[DFT (LDA)] AlTa3 (Cmcm), (0 1 0) slab: workfunction = 5.0 eV
[DFT (r2SCAN)] Ni2LuSi2 (I4/mmm), (1 0 1) slab, non-spin-polarized: workfunction = 3.6 eV
[DFT (r2SCAN)] Y2AlSe (Cmcm), (010) surface: workfunction = 3.1 eV
[DFT (r2SCAN)] TmYPd (Pnma), (012) surface: workfunction = 3.2 eV
[DFT (r2SCAN)] MoTaTi4 (C2/m), (1 1 0) slab: workfunction = 3.5 eV
[DFT (r2SCAN)] L21 InAu2Sc, (2 1 1) slab: workfunction = 4.0 eV
[r2SCAN+rVV10] HfTiN2 (P4/mmm), (110) surface: workfunction = 2.4 eV
[DFT (r2SCAN)] hexagonal niobium disilicide, (11-22) slab: workfunction = 4.5 eV; vs lab value: NbSi2 (P6222): work function = 4.18 eV (298 K)
[DFT (r2SCAN)] Zr8ZnN4 (I4/m), (1 1 0) slab: workfunction = 3.6 eV
[DFT (r2SCAN)] Cu3Pd4 (C2/m), (2 0 -3) slab: workfunction = 5.0 eV
[r2SCAN+rVV10] Zr2Pa (Cmcm), (1 5 1) slab: workfunction = 3.5 eV
[r2SCAN+rVV10] A15 Nb3Al (Pm-3n), (310) surface: workfunction = 4.1 eV
[DFT (r2SCAN)] VMn2Ge (Fm-3m), (1 1 0) slab: workfunction = 4.4 eV
[DFT (r2SCAN)] SnRh2Ca (Fm-3m), (1 1 0) slab: workfunction = 3.5 eV
[DFT (r2SCAN)] Ru2TaZr (P4/mmm), (0 0 1) slab: workfunction = 2.5 eV
[DFT (r2SCAN)] PdCu6 (R-3m), (11-20) surface: workfunction = 4.7 eV
[DFT (r2SCAN)] diniobium carbide (Nb2C) (P-3m1), (01-11) slab: workfunction = 4.3 eV
[DFT (r2SCAN)] AuSc2 (Pnma), (0 1 0) slab: workfunction = 3.6 eV
[DFT (r2SCAN)] L21 AlCrCo2, (2 1 0) slab: workfunction = 4.3 eV
[r2SCAN+rVV10] Ta3Al2N (P4132), (310) surface: workfunction = 4.2 eV
[DFT (r2SCAN)] PtNi5 (Cmmm), (1 3 1) slab: workfunction = 4.9 eV
[r2SCAN+rVV10] Pt5S4 (P2_1/c), (0 0 1) slab: workfunction = 5.5 eV
[r2SCAN+rVV10] Y2BC2 (I4/mmm), (0 0 1) slab: workfunction = 3.2 eV
[DFT (r2SCAN)] Cu2As (P4/nmm), (0 0 1) slab: workfunction = 4.9 eV
[DFT (r2SCAN)] PtCoTi (Cmcm), (1 0 1) slab: workfunction = 3.9 eV
[DFT (r2SCAN)] CuPt3Y2 (R-3m), (10-17) slab: workfunction = 3.5 eV
[r2SCAN+rVV10] CuBaTe2 (P4/nmm), (1 1 1) slab: workfunction = 4.5 eV
[r2SCAN+rVV10] germanium ditelluride (GeTe2) (P-3m1), (01-11) slab: workfunction = 4.9 eV
[DFT (r2SCAN)] Ta2NbAlB8 (P6/mmm), (0001) surface: workfunction = 4.7 eV
[DFT (r2SCAN)] CuRh3Ti2 (P4/mmm), (1 1 1) slab: workfunction = 4.4 eV
[DFT (r2SCAN)] Ti5Sn2N3 (R-3m), (10-14) surface: workfunction = 3.6 eV
[DFT (r2SCAN)] TiScN2 (C2/m), (3 1 -1) slab: workfunction = 2.4 eV